Computed values

| Compound | Case | Theory | Remark | Result |
|---|---|---|---|---|
| reaction Rh(CH2CHCHCH2)(Cp)* → Rh(cyclo[CCHCHCHCH])(CH2CHCHCH2)* + H* on Rh(211) precovered with 1.7 (Cp) per nm² | 1.78 nm² cell | RPBE//rev-vdW-DF2 | the layer rearranges into a higher form than its reference, and a lower one may exist; the search may have missed a lower arrangement of the layer | saddle-point energy with respect to the gaseous reactant 1.08 eV; transition-state energy relative to that on the clean surface, both referenced to the gas phase 1.75 eV |
| CH3OH* → CH3O* + H* on ethylbenzene-precovered Mo(321) (1.2 molecules/nm²) | 1.67 nm² cell, PhEt: ethylbenzene | rev-vdW-DF2 | this method missed its lab check on clean surfaces' barriers; any barrier to entering the layer is left out | saddle-point energy with respect to the gaseous reactant -0.66 eV |
| CH3OH* → CH2OH* + H* on Cp-precovered Ru(0001) (1.9 Cp/nm²) | 1.59 nm² cell | optB88-vdW//rev-vdW-DF2 | the same calculation in rev-vdW-DF2 missed its lab check on clean surfaces' barriers; any barrier to entering the layer is left out | saddle-point energy with respect to the gaseous reactant 0.18 eV |
| Si2Cl6* splitting into 2 SiCl3* on Si-terminated TaSi2(10-12) precovered with 6.5 Br per nm² | 1.53 nm² cell | RPBE//rev-vdW-DF2 | the surface itself rearranges; the layer rearranges into a higher form than its reference, and a lower one may exist; further bonds break past the saddle | saddle-point energy with respect to the gaseous reactant 5.01 eV; transition-state energy relative to that on the clean surface, both referenced to the gas phase 3.35 eV |
| reaction Ru(chd)(CO)3* → Ru(cyclo[CH2CHCHCHCHCH])(CO)3* + H* on Al-terminated RuAl(100) precovered with 1.2 chd per nm² | 1.61 nm² cell, chd: 1,3-cyclohexadiene | optB88-vdW//rev-vdW-DF2 | the same calculation in rev-vdW-DF2 missed its lab check on clean surfaces' barriers; any barrier to entering the layer is left out | saddle-point energy with respect to the gaseous reactant -0.43 eV |
| dissociation of adsorbed HCOOH into adsorbed COOH and H on CO-precovered Ir(111) (7.8 CO per nm²) | 1.03 nm² cell | rev-vdW-DF2 | this method missed its lab check on clean surfaces' barriers; the layer rearranges into a higher form than its reference, and a lower one may exist; any barrier to entering the layer is left out; the saddle is mainly another motion than the bond's breaking | saddle-point energy with respect to the gaseous reactant 0.24 eV |
| the reaction SiH2Cl2* → SiH2Cl* + Cl* on Ni/Si-terminated NiSi(111) precovered with 1.7 CH2CHCH2 per nm² | 1.16 nm² cell | optB88-vdW//rev-vdW-DF2 | the same calculation in rev-vdW-DF2 missed its lab check on clean surfaces' barriers; any barrier to entering the layer is left out; the saddle is mainly another motion than the bond's breaking | saddle-point energy with respect to the gaseous reactant -0.36 eV |
| the reaction Ni(tmeda)Cl2* → Ni(tmeda)Cl* + Cl* on Al/Ni-terminated NiAl(110) precovered with 7.3 CH3 per nm² | 1.64 nm² cell, tmeda: tetramethylethylenediamine | r2SCAN+rVV10//rev-vdW-DF2 | the same calculation in rev-vdW-DF2 missed its lab check on clean surfaces' barriers; any barrier to entering the layer is left out; only an estimate, as no saddle converged; may be bound too weakly, as this method favours another spin | saddle-point energy with respect to the gaseous reactant -0.24 eV |
| reaction Al(CH3)2Cl* → Al(CH3)Cl* + CH3* on Al-terminated γ-TiAl(110) precovered with 6.6 I per nm² | 1.37 nm² cell | rev-vdW-DF2 | this method missed its lab check on clean surfaces' barriers; the saddle has no imaginary mode on a rigid slab; the surface itself rearranges; the layer rearranges into a higher form than its reference, and a lower one may exist; may include a further rebuilding of the surface | saddle-point energy with respect to the gaseous reactant 1.11 eV |
| surface step Ti(CH3)Cl3* → TiCl3* + CH3* on Si-terminated C54-TiSi2(111) with a preadsorbed Cl coverage of 10.3 nm⁻² | 1.36 nm² cell | r2SCAN+rVV10//rev-vdW-DF2 | the same calculation in rev-vdW-DF2 missed its lab check on clean surfaces' barriers; the layer has a lower arrangement that the search missed; the surface itself rearranges; counts from the reactant's rearranged layer; may include a further rebuilding of the surface | saddle-point energy with respect to the gaseous reactant 0.73 eV |
| TiCl4* dissociation into TiCl3* and Cl* on Al-terminated Al3Ti(110) with 17.9 preadsorbed Ti atoms per nm² | 1.4 nm² cell | rev-vdW-DF2 | this method missed its lab check on clean surfaces' barriers; the surface itself rearranges | saddle-point energy with respect to the gaseous reactant -6.62 eV; transition-state energy relative to that on the clean surface, both referenced to the gas phase -4.84 eV |
| reaction SiH3CH3* → SiH2CH3* + H* on Si-terminated IrSi(011) (axes b < a < c) precovered with 2.5 CH2CHCH2 per nm² | 1.57 nm² cell | r2SCAN+rVV10//rev-vdW-DF2 | the same calculation in rev-vdW-DF2 missed its lab check on clean surfaces' barriers; any barrier to entering the layer is left out | saddle-point energy with respect to the gaseous reactant -0.11 eV |
| SiH3CH3* dissociation into SiH2CH3* and H* on Si-terminated Mo3Si(110) with 17.0 preadsorbed O atoms per nm² | 1.35 nm² cell | r2SCAN+rVV10//rev-vdW-DF2 | the same calculation in rev-vdW-DF2 missed its lab check on clean surfaces' barriers; the layer has a lower arrangement that the search missed; the surface itself rearranges; counts from the reactant's rearranged layer; the top may be too high, as its layer is in a higher form than the reactant's; the search may have missed a lower arrangement of the layer; may include a further rebuilding of the surface | saddle-point energy with respect to the gaseous reactant 0.46 eV |
| SiCl4* → SiCl3* + Cl* reaction on CO-precovered (6.2 CO/nm²) RuSi(110) of CsCl type with Ru/Si termination | 0.97 nm² cell | RPBE//rev-vdW-DF2 | DFT didn't follow the whole path | saddle-point energy with respect to the gaseous reactant 2.54 eV |
| reaction Cu(P(CH3)3)(Cp)* → Cu(Cp)* + P(CH3)3* on Al/Cu-terminated θ-CuAl2(101) | - | rev-vdW-DF2 | this method missed its lab check | saddle-point energy with respect to the gaseous reactant -1.15 eV |
| reaction SiH3CH3* → CH3* + SiH3* on Si-terminated MnP-type RhSi(011) (axes b < a < c) precovered with 8.8 CH3 per nm² | 1.58 nm² cell | RPBE//rev-vdW-DF2 | the layer has a lower arrangement that the search missed; counts from the reactant's rearranged layer; the top may be too high, as its layer is in a higher form than the reactant's; the search may have missed a lower arrangement of the layer; only an estimate, as no saddle converged | saddle-point energy with respect to the gaseous reactant 4.41 eV |